First-principles data

DFT-PBEsol run on hexagonal lanthanum(III) oxide (space group P-3m1, #164), point defect Br_O (4-fold site), substitution level 1/27 (remark: doubtful) finished: net magnetic moment of the simulation cell (spin only) = 0.500 μ_B, highest spin moment of any atom = 0.013 μ_B
WC run on cadmium telluride, point defect Sn_Te, substitution level 1/16 finished: calculated E_LUMO − E_HOMO = 0.000 eV
PET-MAD-S 1.6+D3(BJ) (machine-learned potential) run on CuInSnTe3Se (space group P1) finished: formation enthalpy = -0.32 eV per atom
DFT (LDA) run on HfNi2Ge2 (space group P4/nmm, #129), (100) slab, 5.6 Å thin film finished: density of states N(E) averaged over approximately EF ± 0.2 eV = 0.753 states/eV per atom
PET-OMat-S (machine-learned potential) run on Au2Ti (space group I4/mmm, #139), (101) slab, 15.8 Å thin film finished: surface energy σ = 1.73 J m-2
r2SCAN+SOC run on BeRb4P2 (space group R-3m, #166) finished: orientationally averaged effective hole mass (harmonic average) = 1.979 m_0
PBEsol+SOC run on TiAgAl2 (space group I-4m2), (100) surface, 7.8 Å film finished: surface energy σ = 1.77 J m-2
DFT-PBEsol run on YRhPdIn (space group F-43m), (110) surface, 7.0 Å film finished: calculated band gap = 0.00 eV
DFT (r2SCAN) run on Hf5Ga (space group Cmmm) finished: density of states N(E) averaged over approximately EF ± 0.4 eV = 0.940 states/eV per atom
r2SCAN+SOC run on Cd2MgSTe2 (space group Cm, #8) finished: calculated largest energy gap near the Fermi level = 1.121 eV, calculated E_LUMO − E_HOMO = 1.121 eV
HSE12s run on MoTaS4 (space group R3m, #160) finished: density of states N(E) averaged over approximately EF ± 0.4 eV = 0.299 states/eV per atom
PET-OMat-S (machine-learned potential) run on IrCrVSi (space group F-43m, #216) finished: formation enthalpy = -0.46 eV per atom